First-principles data

| Compound | Symmetry | Method | Volume [Å³/atom] |
|---|---|---|---|
| MoO9W2 | Cmmm | PET-OMAD-S (machine-learned potential) | 15.0 |